First-principles data

Crystal & Space group & System & Method & Remark & Result \\
\hline
Sc5Pt9Si7 & P-6 & r2SCAN structure & LAK + Boltzmann transport with a constant mean free path & the same calculation in r2SCAN missed its lab check; so anisotropic that a polycrystal's value can lie far from the mean & Hall carrier concentration nH at 295 K (from the magnitude of the mean RH) 0.559 ×10²² cm⁻³; carrier Hall mobility normalised to a mean free path of 1 nm at 295 K 1.61 cm²/Vs \\
amorphous InGaZnO4 of low density (5.53 g/cm³) & - & O atom (neighbours Ga at 1.81 Å (which has 4 O), Zn at 1.99 Å (4 O), In at 2.06 Å (4 O); 1.8 Å from the defect) at an O vacancy (charge +2; the missing O was bonded to 3 In and 1 Ga; nearest metals Ga at 2.1 Å, In at 2.4 Å, In at 2.4 Å, In at 2.6 Å and In at 3.1 Å) & r²SCAN with half a core hole & such values missed their lab check; a learned potential made the glass & O K-edge onset energy relative to that of the same atom in the defect-free cell 0.58 eV; centre-of-gravity shift of the O K-edge absorption spectrum with respect to the same atom in the defect-free cell -0.02 eV \\